Simulation summary

formula, space group, case, method, remark, result
Cs2FCl, R-3m, -, SevenNet-0 (machine-learned potential), -, VRH shear modulus G 6.89 GPa; VRH Young's modulus 18.18 GPa; elastic stiffness constant C11 25.73 GPa; elastic stiffness constant C12 14.20 GPa; elastic stiffness constant C13 11.80 GPa; elastic stiffness constant C33 24.30 GPa
L11 PtCu, -, (11-20) plane strained biaxially by +1.5%, r2SCAN, -, lowest ω_opt(Γ) (< 0 if imaginary) 102.8 cm^-1
ε-FeSi-type NiSi, -, "(001) plane strained biaxially by -3%, remaining dimensions unchanged", AM05, -, electronic DOS in a window of about ±0.2 eV centered on the Fermi energy 0.295 states/eV per atom; E_strained − E_unstrained 29.39 meV per atom; mean in-plane normal stress in the tension-positive convention -14.99 GPa
Ti3TaAl4, C2/m, -, EAM (force field), without LO-TO splitting, highest phonon wavenumber at q = 0 (without LO–TO splitting) 296 cm^-1
Sc6TeS12, R-3, -, SevenNet-0 (machine-learned potential), -, V/N 21.1 Å³ per atom
MgZn2O3, P3m1, "+3% biaxial strain in the (0001) plane, other dimensions held", PET-OMAD-S+D3(BJ) (machine-learned potential), -, E_strained − E_unstrained 20.16 meV per atom; mean in-plane normal stress in the tension-positive convention 8.718 GPa
CuInGa4Te8, P-42m, -, PBEsol, doubtful: the gap is so narrow that the bands may be inverted, m_e* 0.07 m_0
Ba2PBr, R-3m, -, PET-OMat-S (machine-learned potential), -, "elastic stiffness constant C44 14.06 GPa; ν_VRH 0.255; speed of sound (longitudinal, polycrystalline) 3.268 km s⁻¹; speed of sound (shear waves, polycrystal) 1.874 km s⁻¹; Debye temperature from elastic constants 183.7 K"
Y4PdZn2Al, R-3m, -, vdW-DF-C09, -, computed energy gap 0.00 eV
InGa2AlAs4, I-4, -, PBEsol, -, VRH shear modulus G 37.09 GPa; VRH Young's modulus 93.80 GPa; elastic stiffness constant C11 100.7 GPa; elastic stiffness constant C12 49.55 GPa; elastic stiffness constant C13 49.49 GPa
InGa2PBi2, P3m1, -, PET-MAD-S 1.6 (machine-learned potential), -, "elastic stiffness constant C44 22.20 GPa; ν_VRH 0.291; speed of sound (longitudinal, polycrystalline) 3.352 km s⁻¹; speed of sound (shear waves, polycrystal) 1.819 km s⁻¹; Debye temperature from elastic constants 194.6 K"
AgCd2InS4, I-42m, -3% biaxial strain in the (001) plane, PET-OMat-S (machine-learned potential), -, E_strained − E_unstrained 7.099 meV per atom; mean in-plane normal stress in the tension-positive convention -1.476 GPa
ErCoAg, Imma, keeping the ErCoZn lattice, HSE06, -, net magnetization 1.44 μ_B/atom
Hg3ZnTe4, Amm2, P = 2 GPa, Stillinger-Weber (force field), without LO-TO splitting, highest phonon wavenumber at q = 0 (without LO–TO splitting) 264 cm^-1
NiAuIn4, P4/mmm, -, HSE06, without LO-TO splitting, highest phonon wavenumber at q = 0 (without LO–TO splitting) 182 cm^-1
In3GaS3Se3, R3, -, r2SCAN, without LO-TO splitting, highest phonon wavenumber at q = 0 (without LO–TO splitting) 287 cm^-1
SrZnO2, R-3m, -, PBEsol, -, compression modulus 65 GPa
AlNbO4, P2/c, -, LDA, -, m_e* 1.36 m_0
Zr2InAlC, P4/mmm, -, PET-OMAD-S (machine-learned potential), -, VRH shear modulus G 65.46 GPa; VRH Young's modulus 168.3 GPa; elastic stiffness constant C11 263.9 GPa; elastic stiffness constant C12 58.34 GPa; elastic stiffness constant C13 81.50 GPa; elastic stiffness constant C33 210.0 GPa
HfCuGa2, P4/mmm, -, PBEsol, -, "orientation-averaged ρλ product 13.91 10⁻¹⁶ Ω m²; in-plane ρ_0 × λ (⊥ c) 16.03 10⁻¹⁶ Ω m²; ρ_0 × λ (∥ c) 11.01 10⁻¹⁶ Ω m²; ν_VRH 0.262; speed of sound (longitudinal, polycrystalline) 4.696 km s⁻¹; speed of sound (shear waves, polycrystal) 2.666 km s⁻¹"
Hf2NiAg, Fm-3m, -, PBEsol, -, electronic DOS in a window of about ±0.2 eV centered on the Fermi energy 1.116 states/eV per atom; mean Fermi velocity ⟨v_F⟩ 3.510 10⁵ m/s
NbNiSi2, P4/nmm, -, PBEsol, -, E_f -0.66 eV/atom
ScV3O6, R3, -, SOGGA, -, electronic DOS in a window of about ±0.2 eV centered on the Fermi energy 0.650 states/eV per atom; spin polarization near E_F 94.77 %; highest spin magnetic moment among all atomic sites 1.862 Bohr magnetons
NiCu3, Pm-3m, keeping the NiPt3 lattice, MN15-L, doubtful, electronic DOS in a window of about ±0.2 eV centered on the Fermi energy 0.601 states/eV per atom; mean Fermi velocity ⟨v_F⟩ 3.778 10⁵ m/s